Calculated properties

formula  symmetry  system  method  remark  result
CeSn₃  -  film, in (111) orientation,, about 8 Å thick, with Y for the outermost Ce  DFT-PBEsol  -  electronic DOS in a window of about ±0.2 eV centered on the Fermi energy 0.984 states/eV per atom; spin polarization near E_F 54.25 %; largest local magnetic moment (spin contribution) 0.708 μB
InSSbTe₂  No. 160  -  PET-OMat-S+D3(BJ) (machine-learned potential)  -  c44 6.97 GPa
AlGaIn₄Sb₆  No. 6  neutral missing indium atom (site 4 of 4), 24-atom cell, from the pure elements  DFT-PBE  doubtful  formation energy 2.24 eV
Al₃Bi₂SbV₃  No. 5  -  DFT (LDA)  -  total magnetic moment per atom 0.14 μB per atom
Ag3In  C2/m  -  r2SCAN+D3(BJ)  -  electronic DOS in a window of about ±0.4 eV centered on the Fermi energy 0.268 states/eV per atom
Ge5Si  P3m1  Al substituting for Si, 1 in 4  DFT (LDA)  -  ΔE_sub 0.30 eV
Ge₂O₆PbSr  No. 123  -  MACE-MPA-0 (machine-learned potential)  -  enthalpy of formation -1.89 eV per atom
Pd₂Si₄TiZr  No. 6  neutral antisite zirconium on the palladium sublattice (7-fold site), 32-atom cell, from the pure elements  PET-OMat-S (machine-learned potential)  -  formation energy -0.74 eV
GeMn₄Ru₂Si  No. 115  -  DFT-PBE  doubtful  electronic DOS in a window of about ±0.4 eV centered on the Fermi energy 0.484 states/eV per atom; largest local magnetic moment (spin contribution) 2.649 μB
GaIn₃Se₄  No. 156  neutral missing selenium atom (site 2 of 4), 32-atom cell  HSE06@PBE  -  computed max. energy gap near E_F 0.813 eV; computed ε(lowest unoccupied) − ε(highest occupied) 0.813 eV
HfNbO₈TiV  No. 8  -  DFT-PBEsol  -  enthalpy of formation -2.90 eV per atom
NbS₈VW₂  No. 25  neutral missing sulfur atom (site 3 of 4), 24-atom cell  PBE+D3(BJ)  -  electronic DOS in a window of about ±0.4 eV centered on the Fermi energy 0.380 states/eV per atom; spin polarization near E_F -12.47 %; largest local magnetic moment (spin contribution) 0.617 μB